r2SCAN+rVV10 with HSE06 band edges run on AlP(110) (F4̄3m)/NaMgF₃(001) (Pnma) finished: valence band step from NaMgF₃ to AlP = 5.84 eV, conduction band step from NaMgF₃ to AlP = -1.50 eV
r2SCAN+rVV10 with HSE06 band edges run on C2/c Y2MoO6(100) on I-42m Cu2ZnGeSe4(001) finished: valence band step from Cu₂ZnGeSe₄ to Y₂MoO₆ = -2.31 eV, conduction band step from Cu₂ZnGeSe₄ to Y₂MoO₆ = 0.223 eV
r2SCAN+rVV10 with HSE06 band edges run on CdCN₂(011̄2) (R3̄m)/CaO(100) (Fm3̄m) finished: valence band step from CaO to CdCN₂ = 0.446 eV, conduction band step from CaO to CdCN₂ = -1.27 eV
r2SCAN+rVV10 with HSE06 band edges run on AuI(001) (P4₂/ncm)/YVO₄(110) (I4₁/amd) finished: valence band step from YVO₄ to AuI = 3.59 eV, conduction band step from YVO₄ to AuI = 1.24 eV